Computed values

At the r2SCAN+SOC level, electron carriers in AgNO2 in Imm2, No. 44 (remark: The undoped crystal's own electrons and holes change the coefficient by 10 μV/K or more up to 10¹⁸ per cm³ at 900 K, and the second set's often at heavier doping and lower temperature too. Those values hang on the gap, and on giving electrons and holes the same relaxation time. r2SCAN usually makes a gap too narrow. HSE06 gives these bands a gap of 2.65 eV) shows a S at carrier concentration 1e+18 cm⁻³ and T = 900 K of -734 μV K⁻¹, a S at carrier concentration 1e+19 cm⁻³ and T = 900 K of -587 μV K⁻¹, a S at carrier concentration 1e+20 cm⁻³ and T = 900 K of -390 μV K⁻¹ and a S at carrier concentration 1e+21 cm⁻³ and T = 900 K of -195 μV K⁻¹.

At the r2SCAN+SOC level, positive charge carriers (holes) in HoCuGe in P63/mmc, No. 194 (remark: The undoped crystal's own electrons and holes change the coefficient by 10 μV/K or more up to 10²¹ per cm³ at 300 K, up to 10²¹ at 600 K and up to 10²¹ at 900 K, and the second set's often at heavier doping and lower temperature too. Those values, of which some even have their sign reversed, hang on the overlap, and on giving electrons and holes the same relaxation time. r2SCAN can close a real gap. In the DFT code and without spin-orbit coupling, HSE06 gives these bands no gap) shows a S at carrier concentration 1e+18 cm⁻³ and T = 900 K of -33 μV K⁻¹, a S at carrier concentration 1e+19 cm⁻³ and T = 900 K of -33 μV K⁻¹, a S at carrier concentration 1e+20 cm⁻³ and T = 900 K of -32 μV K⁻¹ and a S at carrier concentration 1e+21 cm⁻³ and T = 900 K of -19 μV K⁻¹.

At the HSE06+SOC level, electron carriers in beta-HfMo2O8 in C2/c, No. 15 shows a S at carrier concentration 1e+18 cm⁻³ and T = 900 K of -744 μV K⁻¹, a S at carrier concentration 1e+19 cm⁻³ and T = 900 K of -546 μV K⁻¹, a S at carrier concentration 1e+20 cm⁻³ and T = 900 K of -350 μV K⁻¹ and a S at carrier concentration 1e+21 cm⁻³ and T = 900 K of -167 μV K⁻¹.

According to HSE06+SOC, electrons in K2Mg(CO3)2 in R-3m has a S at carrier concentration 1e+18 cm⁻³ and T = 900 K of -644 μV K⁻¹, a S at carrier concentration 1e+19 cm⁻³ and T = 900 K of -446 μV K⁻¹, a S at carrier concentration 1e+20 cm⁻³ and T = 900 K of -253 μV K⁻¹ and a S at carrier concentration 1e+21 cm⁻³ and T = 900 K of -93 μV K⁻¹.

At the r2SCAN+SOC level, positive charge carriers (holes) in tetragonal CsAuI3 perovskite in I4/mmm, No. 139 (remark: The undoped crystal's own electrons and holes change the coefficient by 10 μV/K or more up to 10¹⁹ per cm³ at 600 K and up to 10¹⁹ at 900 K, and the second set's often at heavier doping and lower temperature too. Those values, of which some even have their sign reversed, hang on the gap, and on giving electrons and holes the same relaxation time. r2SCAN usually makes a gap too narrow. HSE06 gives these bands a gap of 0.73 eV) shows a S at carrier concentration 1e+18 cm⁻³ and T = 900 K of -46 μV K⁻¹, a S at carrier concentration 1e+19 cm⁻³ and T = 900 K of 136 μV K⁻¹, a S at carrier concentration 1e+20 cm⁻³ and T = 900 K of 241 μV K⁻¹ and a S at carrier concentration 1e+21 cm⁻³ and T = 900 K of 83 μV K⁻¹.

At the r2SCAN+SOC level, electron carriers in NaSrAs in P-62m, No. 189 shows a S at carrier concentration 1e+18 cm⁻³ and T = 900 K of -460 μV K⁻¹, a S at carrier concentration 1e+19 cm⁻³ and T = 900 K of -274 μV K⁻¹ and a S at carrier concentration 1e+20 cm⁻³ and T = 900 K of -149 μV K⁻¹.

At the HSE06+SOC level, positive charge carriers (holes) in CdGaSbTe in R3m, No. 160 shows a S at carrier concentration 1e+18 cm⁻³ and T = 900 K of 31 μV K⁻¹, a S at carrier concentration 1e+19 cm⁻³ and T = 900 K of 343 μV K⁻¹, a S at carrier concentration 1e+20 cm⁻³ and T = 900 K of 190 μV K⁻¹ and a S at carrier concentration 1e+21 cm⁻³ and T = 900 K of 71 μV K⁻¹.

According to r2SCAN+SOC, electron carriers in Bi2MgPtO6 in P21/c, No. 14 has a S at carrier concentration 1e+18 cm⁻³ and T = 900 K of -716 μV K⁻¹, a S at carrier concentration 1e+19 cm⁻³ and T = 900 K of -518 μV K⁻¹, a S at carrier concentration 1e+20 cm⁻³ and T = 900 K of -321 μV K⁻¹ and a S at carrier concentration 1e+21 cm⁻³ and T = 900 K of -137 μV K⁻¹.

According to HSE06+SOC, electron carriers in theta-Al2O3 has a S at carrier concentration 1e+18 cm⁻³ and T = 900 K of -515 μV K⁻¹, a S at carrier concentration 1e+19 cm⁻³ and T = 900 K of -319 μV K⁻¹ and a S at carrier concentration 1e+20 cm⁻³ and T = 900 K of -140 μV K⁻¹.

According to HSE06+SOC, positive charge carriers (holes) in SrZrN2 in R-3m, No. 166 has a S at carrier concentration 1e+18 cm⁻³ and T = 900 K of 640 μV K⁻¹, a S at carrier concentration 1e+19 cm⁻³ and T = 900 K of 459 μV K⁻¹, a S at carrier concentration 1e+20 cm⁻³ and T = 900 K of 272 μV K⁻¹ and a S at carrier concentration 1e+21 cm⁻³ and T = 900 K of 145 μV K⁻¹.

At the r2SCAN+SOC level, electron carriers in Sr3MgTa2O9 in P-3m1, No. 164 shows a S at carrier concentration 1e+18 cm⁻³ and T = 900 K of -677 μV K⁻¹, a S at carrier concentration 1e+19 cm⁻³ and T = 900 K of -480 μV K⁻¹, a S at carrier concentration 1e+20 cm⁻³ and T = 900 K of -293 μV K⁻¹ and a S at carrier concentration 1e+21 cm⁻³ and T = 900 K of -146 μV K⁻¹.

At the HSE06+SOC level, positive charge carriers (holes) in BaYCuSe3 in Cmcm, No. 63 shows a S at carrier concentration 1e+18 cm⁻³ and T = 900 K of 635 μV K⁻¹, a S at carrier concentration 1e+19 cm⁻³ and T = 900 K of 438 μV K⁻¹, a S at carrier concentration 1e+20 cm⁻³ and T = 900 K of 250 μV K⁻¹ and a S at carrier concentration 1e+21 cm⁻³ and T = 900 K of 98 μV K⁻¹.